Simulation summary

substitutional Ag replacing one N atom at a depth of 4.3 Å beneath the TiN(100) surface was studied in rev-vdW-DF2, where its vertical position of Ag above the clean surface's outermost atoms equals -4.17 Å, its off-centre displacement of the silver atom equals 0.13 Å, its shortest Ag–Ti distance equals 2.35 Å, its Bader effective charge of Ag equals -0.77 e and its maximum host-atom displacement Δr_max equals 0.43 Å.